DFT results

HSE06 run on Ag5 Al1, slab model of the (11-20) surface, ≈9-Å-thick layer, film plane {110} in the underlying cubic frame, outermost Ag exchanged for Pd finished: electron work function = 4.63 eV
HSE06 run on Fe4Pt3Ni (P4/mmm), (110) surface, 7.5 Å film (remark: doubtful: the cells may be in different spin or electronic states, so their differences needn't come from the stated change) finished: electron work function = 4.67 eV
r2SCAN run on Ag3 Sn1 (100) (I4/mmm, tetragonal), 4.2 Å thick film (remark: doubtful: the k-mesh, or the interpolation on it, may be too coarse) finished: electron work function = 4.25 eV
vdW-DF-cx run on Y3NbRu4 (P4/mmm), (110) surface, 11.6 Å film finished: electron work function = 3.27 eV
BEEF-vdW run on N1 V2 Zn1 (10-10) (P63/mmc, hexagonal), 5.0 Å thick film finished: electron work function = 4.21 eV
r2SCAN run on BaCaPt (P4/nmm), (100) surface, 11.8 Å film finished: electron work function = 2.62 eV
HSE12s+SOC run on Cu1 Ge1 Ta1 (001) (Pnma, orthorhombic), 3.7 Å thick film finished: electron work function = 4.14 eV
r2SCAN run on La8 Pd1 Sn2, slab model of the (001) surface, approximately 13 Å thick, indexed in the unit cell of the ordered structure finished: electron work function = 2.93 eV
HSE06 run on As2 Ca1 Y2 (100) (P4/mbm, tetragonal), 3.9 Å thick film (remark: doubtful: this k-mesh is coarse for a metal) finished: electron work function = 3.20 eV
MS-PBEl run on Ti3ZnAl (Cmcm), (010) surface, 10.3 Å film finished: electron work function = 4.14 eV
r2SCAN run on Co1 Ni4 Pd2 (11-20) (R3m, rhombohedral), 5.1 Å thick film finished: electron work function = 4.43 eV
HSE06 run on Au1 Cu2 La1, slab model of the (11-20) surface, thickness t ≈ 9 Å (ordered-cell indices), Ag substitution at the outermost Au sites (remark: doubtful: this k-mesh is coarse for a metal) finished: electron work function = 3.56 eV
HSE06 run on Mo3 Nb2 Ta1 (101) (P4/mmm, tetragonal), 12.1 Å thick film finished: electron work function = 3.67 eV
LDA run on Mo1 Se4 Ta1 (Pm, monoclinic), isolated sheet, 3-layer slab (remark: doubtful) finished: electron work function = 5.93 eV
LDA run on Ag5 In1 Sr1, slab model of the (100) surface, approx. thickness 7 Å, Au instead of the outermost Ag finished: electron work function = 4.59 eV
PBEsol run on Fe4CoAl (P4/mmm), (110) surface, 7.9 Å film finished: electron work function = 4.89 eV
LDA run on Ti4Pd4Au3 (I4/mmm), (101) surface, 9.9 Å film finished: electron work function = 3.82 eV
optB88-vdW run on BaCa3Pd (P63/mmc), (10-10) surface, 14.1 Å film finished: electron work function = 2.50 eV
PBEsol run on Nb5Mo (Cmmm), (010) surface, 20.5 Å film finished: electron work function = 4.60 eV
HSEsol+SOC run on Mo1 Rh1 Ta1 Ti1 (110) (F-43m, cubic), 4.4 Å thick film finished: electron work function = 4.45 eV
PBEsol run on C4 Hf2 Nb1 V1 (010) (C2/m, monoclinic), 4.7 Å thick film finished: electron work function = 3.90 eV
PBEsol run on Se2 Ti1 (001) (Fd-3m, cubic), 7.5 Å thick film finished: electron work function = 5.40 eV
r2SCAN run on B19 TiPt (110), 7.1 Å thick film finished: electron work function = 4.24 eV
r2SCAN run on B1 Ca1 Ir1 (100) (C2/m, monoclinic), 7.0 Å thick film finished: electron work function = 3.99 eV
PBEsol run on Ni7Zn3 (C2/m), (100) surface, 12.4 Å film finished: electron work function = 4.62 eV
r2SCAN run on W5Ag3 (Immm), (100) surface, 8.3 Å film finished: electron work function = 4.10 eV
HSE06 run on Au4 Cu5 Ni1 (110) (P4/mmm, tetragonal), 8.2 Å thick film finished: electron work function = 4.76 eV
r²SCAN+rVV10 run on Y2AuSi2 (P4/mbm), (100) surface, 10.2 Å film finished: electron work function = 3.12 eV
r2SCAN run on Cd1 Lu1, slab model of the (110) surface, approx. thickness 13 Å, In instead of the outermost Cd finished: electron work function = 3.99 eV
HSE06 run on Al1 Ir1 Ta1 Tc1 (110) (F-43m, cubic), 8.7 Å thick film finished: electron work function = 4.65 eV
optB88-vdW run on ordered W0.625Mo0.375 (10-10) (R32, rhombohedral), 8.2 Å thick film finished: electron work function = 4.07 eV
PBEsol run on Au2 Mg3 Pt1 (101) (P4/mmm, tetragonal), 9.1 Å thick film finished: electron work function = 3.90 eV